Simulation summary

Calculations on the transition state of the gas-phase ligand exchange Sn(C2H5)(CH3)3 + Zn(C2H5)2 → Sn(C2H5)2(CH3)2 + Zn(C2H5)(CH3) (singlet path) with ωB97X-D3(BJ) yield a length of the forming Zn–C bond of 2.11 Å and a Mayer bond order of the developing zinc–carbon bond of 0.67.
Calculations on the protolytic elimination of C2H6 from ZnH(C2H5) + H2 to form ZnH2 in the gas phase with ωB97X-D3(BJ) yield a Zn–C interatomic distance for the bond that reacts in the first reactant of 1.95 Å, a Mayer bond order (MBO) of the reactive Zn–C bond in the first reactant of 0.98, a Hirshfeld charge of Zn in the first reactant of 0.41 e, a length of the reacting H–H bond in the second reactant of 0.76 Å and a Mayer bond order of the reacting H–H bond in the second reactant of 1.00.